With GGA-PBEsol, we obtain for a neutral scandium monovacancy (VSc) (site 2 of 2) in YSc₄InN₆ (space group P3̄m1) (36-atom host supercell, chemical potentials taken from the elemental phases) a ΔEf of 9.84 eV.
Calculations on a neutral Nb vacancy (site 3 of 3) in TaNb3VN5 (space group P3m1) (40-atom cell, from the pure elements) with GGA-PBEsol yield a ΔEf of 4.02 eV.
Calculations on a neutral cobalt-on-ruthenium antisite defect (CoRu) in RuIrCo (space group I4mm) (27-atom host supercell, chemical potentials taken from the elemental phases) with PET-OMat-S (machine-learned potential) yield a ΔEf of 0.14 eV.
With MACE-MPA-0 (machine-learned potential), we obtain for a neutral interstitial hydrogen atom (Hᵢ) in Cu₆InO₈Cl (space group Fm3̄m) (32-atom host supercell, chemical potentials taken from the elemental phases) a ΔEf of -0.41 eV.
Calculations on a neutral Mo vacancy (site 1 of 3) in Ta4WMo5 (space group P4/mmm) (40-atom cell, from the pure elements) with PET-OMAD-S (machine-learned potential) yield a ΔEf of 2.84 eV.
Calculations on a neutral nitrogen monovacancy (VN) (next to 4 Ge) in HfGe₅N₈ (space group R3̄m) (28-atom host supercell, chemical potentials taken from the elemental phases) with PET-MAD-S 1.6 (machine-learned potential) yield a ΔEf of 2.73 eV.
With BEEF-vdW, we obtain for a neutral barium-on-strontium antisite defect (BaSr) in Ba₂SrAg₂ (space group P4/mbm) (30-atom host supercell, chemical potentials taken from the elemental phases) (remark: doubtful: it includes the strain energy of another functional's geometry) a ΔEf of 0.09 eV.
With BLYP, we obtain for a neutral native germanium interstitial (Geᵢ) in La₃Pt₄Ge₂ (space group C2/m) (27-atom host supercell, chemical potentials taken from the elemental phases) (remark: doubtful: it includes the strain energy of another functional's geometry) a ΔEf of 1.41 eV.
Calculations on a neutral sulfur monovacancy (VS) (site 2 of 3) in Pb₂SSe (space group Pm) (24-atom host supercell, chemical potentials taken from the elemental phases) with PET-OMat-S (machine-learned potential) yield a ΔEf of 2.20 eV.
Calculations on a neutral Y vacancy (site 3 of 3) in Y8S7 (space group I4/mmm) (30-atom cell, S-rich) with vdW-DF2 yield a ΔEf of -3.07 eV.
Calculations on a neutral interstitial hydrogen atom (Hᵢ) in PtAu₃ (space group C2/m) (in the platinum-rich limit, using a cell of 32 atoms) with HSE06 (remark: doubtful: it includes the strain energy of another functional's geometry) yield a ΔEf of 0.47 eV.
With HSE06, we obtain for a neutral zirconium monovacancy (VZr) in Hf₃Zr₃TaN₈ (space group R3̄m) (30-atom host supercell, chemical potentials taken from the elemental phases) (remark: doubtful: it includes the strain energy of another functional's geometry) a ΔEf of 3.07 eV.
Calculations on a neutral Ru-on-W antisite in TiNbWRu (space group Pmmm) (32-atom cell, from the pure elements) with r²SCAN yield a ΔEf of -1.33 eV.
Calculations on a neutral native rubidium interstitial (Rbᵢ) in RbCl₂ (space group I4/mmm) (in the rubidium-rich limit, using a cell of 30 atoms) with MACE-MPA-0 (machine-learned potential) yield a ΔEf of -2.90 eV.
Calculations on a neutral niobium monovacancy (VNb) (site 5 of 6) in TaNb₆MoC₄ (space group P3m1) (48-atom host supercell, chemical potentials taken from the elemental phases) with r²SCAN yield a ΔEf of 4.90 eV.
Calculations on a neutral aluminum monovacancy (VAl) (site 1 of 3) in Sr₂CaAl₉ (space group R3̄m) (48-atom host supercell, chemical potentials taken from the elemental phases) with GGA-PBEsol (remark: doubtful) yield a ΔEf of 1.17 eV.
With r2SCAN+rVV10, we obtain for a neutral chromium-on-indium antisite defect (CrIn) in a sheet of InCrS₃ (20-atom host supercell, chemical potentials taken from the elemental phases) a ΔEf of -0.42 eV.
Calculations on a neutral native boron interstitial (Bᵢ) in CaPt₃B (space group Pm) (30-atom host supercell, chemical potentials taken from the elemental phases) with GGA-PBEsol yield a ΔEf of 0.59 eV.
With SCAN+rVV10, we obtain for a neutral Po interstitial in zinc-blende BePo (space group F-43m) (32-atom cell, Po-rich) (remark: doubtful: it includes the strain energy of another functional's geometry) a ΔEf of 6.41 eV.
Calculations on a neutral Al vacancy (site 1 of 6) in GaAl6P3As4 (space group Imm2) (28-atom cell, from the pure elements) with PET-OMat-S (machine-learned potential) yield a ΔEf of 3.78 eV.
With SevenNet-0 (machine-learned potential), we obtain for a neutral zinc monovacancy (VZn) (site 4 of 4) in Rh₂PdZn₉ (space group P4/mmm) (48-atom host supercell, chemical potentials taken from the elemental phases) a ΔEf of 0.59 eV.
With HSE06, we obtain for a neutral Rh vacancy (4-fold site) in MnRh6SiAs3 (space group P-6m2) (33-atom cell, from the pure elements) (remark: doubtful: it includes the strain energy of another functional's geometry) a ΔEf of 2.06 eV.
With MACE-MPA-0 (machine-learned potential), we obtain for a neutral scandium-on-magnesium antisite defect (ScMg) (next to 2 La, 10 Mg and 2 Sc) in Mg₆LaSc (space group P4/mmm) (32-atom host supercell, chemical potentials taken from the elemental phases) a ΔEf of 0.54 eV.
Calculations on a neutral sulfur monovacancy (VS) (site 2 of 4) in Bi₅S₇ (space group C2/m) (in the sulfur-rich limit, using a cell of 36 atoms) with r2SCAN+SOC (remark: doubtful: it includes the strain energy of another functional's geometry) yield a ΔEf of 0.94 eV.